Simulation summary

With HSE06, we obtain for Ba4BiAsO8 (Cmmm, No. 65) (ε_[100] = -0.75%, uniaxial) a computed min. direct gap of 3.226 eV, an energy relative to the unstrained structure of 0.382 meV/atom and a σ_uniaxial (tensile > 0) of -0.997 GPa.
Calculations on AuCuHgSiS4 (I-4, No. 82) with HISS yield a computed min. direct gap of 1.745 eV and a reciprocal of the direction-averaged inverse hole effective mass of 0.464 m₀.
With r2SCAN, we obtain for NaYIn2Br6 (R3, No. 146) ([0001], [11-20] shear strain component = +3.6%) a computed min. direct gap of 3.691 eV.
With HSE06+D3, we obtain for gamma-indium monoselenide (R3m, No. 160) (-3% strain along the [1-100] axis, no transverse cell relaxation) a computed min. direct gap of 1.470 eV, an energy relative to the unstrained structure of 6.152 meV/atom and a σ_uniaxial (tensile > 0) of -2.206 GPa. Experimentally, unstrained InSe (rhombohedral, R3m) has a smallest direct gap of 1.35 eV.
With HSE06, we obtain for Na2RhO2F (P-3m1) a computed min. direct gap of 3.628 eV and a reciprocal of the direction-averaged inverse hole effective mass of 6.059 m₀.
With DD-RSH-CAM+SOC, we obtain for BeZn3Te4 (P-4m2, No. 115) (biaxial ε_∥ = +1.2%, (100) plane) a computed min. direct gap of 2.561 eV.
With HSE06, we obtain for LiAgIn2Te4 (I-4, No. 82) a computed min. direct gap of 1.639 eV.
With HSE06+D3(BJ), we obtain for Hf3TeSe5 (P31m) a computed min. direct gap of 1.603 eV and a reciprocal of the direction-averaged inverse hole effective mass of 0.347 m₀.